DFT results

(0001) surface of ruthenium with every fcc hollow occupied by one hydrogen atom, surface Ru atom (bonded to 2 H and 9 Ru, and to C of the adsorbate; 0.1 Å above the adsorbate-free surface's top heavy atom; one of 2 alike) beside reacted CF (turned into CHF (with H from the slab, on Ru)), coverage 0.99 × 10¹⁴ cm⁻² by PBEsol ΔSCF on r²SCAN+rVV10 geometries (remark: its lab check passed, but had no case like this; other products may be lower) → ruthenium 3d5/2 electron binding energy below the Fermi level after calibration against a single experimental peak 279.85 eV, Ru 3d5/2 core-level shift with respect to the substrate line -0.14 eV
clean RuAl(110) surface, surface Ru atom (bonded to 6 Al and 4 Ru, and to N of the adsorbate; 0.1 Å above the adsorbate-free surface's top heavy atom) beside intact adsorbed pyridine, coverage 1.00 × 10¹⁴ cm⁻² by PBEsol ΔSCF on r²SCAN+rVV10 geometries (remark: its lab check passed, but had no case like this; its calibration, in a metal, may not carry over) → ruthenium 3d5/2 electron binding energy below the Fermi level after calibration against a single experimental peak 278.90 eV